Calculated properties

TiZnAl (space group P63/mmc) | PBEsol (remark: without LO-TO splitting) | top zone-centre optical mode 356 1/cm
N3Zn (space group P2_1/c) | rev-vdW-DF2 | average volume per atom 14.2 A^3/atom